| crystal | case | method | result |
|---|---|---|---|
| activated complex for hydrogen diffusion into the aluminum-terminated (110) face of Al$_3$Ta | adsorbed hydrogen at 10.0 atoms per nm² (7 per cell), only the most loosely bound atom going subsurface, between its most favorable sites on the surface and at most 2.15 Å below it | rev-vdW-DF2 | signed vertical distance of H above the clean slab's top atoms -0.88 Å; d$_{min}$(H–Al) 1.80 Å; d$_{min}$(H–Ta) 1.80 Å; distance d(H–H) to the nearest H 2.13 Å; shortest distance from this hydrogen atom to another hydrogen atom of the layer 2.13 Å; q$_{Bader}$(H) -0.82 e |
| adsorbed H atom on the W(110) surface | 9 H adatoms per cell (15.8 nm⁻²), the most weakly bound one in its preferred site while the rest remain adsorbed | rev-vdW-DF2 | signed vertical distance of H above the clean slab's top atoms 1.02 Å; d$_{min}$(H–W) 1.89 Å; distance d(H–H) to the nearest H 2.00 Å; shortest distance from this hydrogen atom to another hydrogen atom of the layer 2.00 Å; q$_{Bader}$(H) -0.39 e |
| H* on Al/Sc-terminated Al$_3$Sc(111) | 1.1 H atoms per nm², energetically preferred site | rev-vdW-DF2 | signed vertical distance of H above the clean slab's top atoms 0.76 Å; d$_{min}$(H–Al) 1.89 Å; d$_{min}$(H–Sc) 2.03 Å; q$_{Bader}$(H) -0.86 e |
| H_Mo in MoSi$_2$(112) (tetragonal, Si-terminated, site depth 5.0 Å) | H sits at the side of the vacancy, whose formation is included | rev-vdW-DF2 | signed vertical distance of H above the clean slab's top atoms -5.65 Å; deviation of the hydrogen atom from the regular lattice position 1.52 Å; d$_{min}$(H–Mo) 1.80 Å; d$_{min}$(H–Si) 1.90 Å; q$_{Bader}$(H) -0.40 e; maximal displacement magnitude among host atoms 0.22 Å |
| one H atom filling a single Si vacancy 4.9 Å beneath the Ni/Si-terminated (111) facet of NiSi | axes b < a < c, H sits at the side of the vacancy, whose formation is included | rev-vdW-DF2 | signed vertical distance of H above the clean slab's top atoms -5.46 Å; deviation of the hydrogen atom from the regular lattice position 0.94 Å; d$_{min}$(H–Ni) 1.66 Å; q$_{Bader}$(H) -0.20 e; maximal displacement magnitude among host atoms 0.23 Å |
| activated complex for hydrogen diffusion into the silicon-terminated (110) face of Mo$_3$Si | 1.5 H atoms per nm², between the lowest-energy surface and subsurface (depth ≤ 2.15 Å) sites | rev-vdW-DF2 | signed vertical distance of H above the clean slab's top atoms -0.93 Å; d$_{min}$(H–Mo) 1.79 Å; d$_{min}$(H–Si) 1.99 Å; q$_{Bader}$(H) -0.45 e |
| H in place of one Si atom 3.0 Å below the Co/Si-terminated CoSi(100) surface | H sits at the side of the vacancy, whose formation is included | rev-vdW-DF2 | signed vertical distance of H above the clean slab's top atoms -2.44 Å; deviation of the hydrogen atom from the regular lattice position 0.99 Å; d$_{min}$(H–Co) 1.68 Å; q$_{Bader}$(H) -0.16 e; maximal displacement magnitude among host atoms 0.12 Å |
| interstitial H in the Ru(0001) subsurface | 1.7 H nm⁻², minimum-energy site for 2.15 Å ≤ depth ≤ 4.3 Å | rev-vdW-DF2 | signed vertical distance of H above the clean slab's top atoms -3.17 Å; d$_{min}$(H–Ru) 1.91 Å; q$_{Bader}$(H) -0.18 e |
| atomic H on the Al-terminated γ-TiAl(110) surface | indices of the four-atom cell, 1.5 H atoms/nm², most stable site | rev-vdW-DF2 | signed vertical distance of H above the clean slab's top atoms 0.02 Å; d$_{min}$(H–Al) 1.88 Å; d$_{min}$(H–Ti) 1.91 Å; q$_{Bader}$(H) -0.81 e |
| atomic H on the Si-terminated NiSi2(111) surface | 2.0 H atoms/nm², most stable site | rev-vdW-DF2 | signed vertical distance of H above the clean slab's top atoms 1.52 Å; d$_{min}$(H–Si) 1.51 Å; q$_{Bader}$(H) -0.57 e |